Computed values

amorphous Ga-Zn oxide (Ga:Zn = 5:1), Ga atom (bonded to 4 O at 1.85 to 1.91 Å), defect-free, quenched sample 6 by r²SCAN (remark: such values missed their lab check; a learned potential made the glass) -> ⁷¹Ga quadrupolar coupling constant C_Q -17.7 MHz, asymmetry parameter of the nuclear quadrupole interaction 0.30
amorphous InGaZnO_x (In/Ga/Zn molar ratio 3/2/1), Ga atom (bonded to 4 O; 3.03 Å from the defect) at an O vacancy holding two H (charge 0; as two H on metals; the missing O was bonded to 1 In, 1 Ga and 1 Zn; nearest metals Ga at 1.8 Å, Zn at 1.9 Å, In at 2.2 Å, Ga at 3.2 Å and Ga at 3.5 Å) by HSE06 on r2SCAN geometries (remark: such values missed their lab check; a learned potential made the glass) -> ⁷¹Ga quadrupolar coupling constant C_Q 21.5 MHz
amorphous Ga2O3 (a-Ga2O3), Ga atom (neighbours O at 1.86, 1.86 and 1.87 Å; H at 1.56 Å; nearest metal Ga at 2.96 Å; 1.56 Å from the defect) at an O vacancy holding one H (charge +1; as H on metal; the missing O was bonded to 3 Ga; nearest metals Ga at 1.9 Å, Ga at 2.2 Å, Ga at 2.2 Å, Ga at 3.2 Å and Ga at 3.4 Å) by LAK on r2SCAN geometries (remark: such values missed their lab check; a learned potential made the glass) -> ⁷¹Ga quadrupolar coupling constant C_Q 32.9 MHz, asymmetry parameter of the nuclear quadrupole interaction 0.55
amorphous oxide of In and Ga in the atomic ratio 1:5, Ga atom (bonded to 4 O; 3.51 Å from the defect) at an O vacancy (charge 0; the missing O was bonded to 1 In and 2 Ga; nearest metals Ga at 1.4 Å, In at 1.7 Å, Ga at 2.6 Å, Ga at 3.5 Å and Ga at 3.5 Å) by HSE06 on r2SCAN geometries (remark: such values missed their lab check; a learned potential made the glass; includes a lasting rearrangement of the glass) -> ⁷¹Ga quadrupolar coupling constant C_Q 17.5 MHz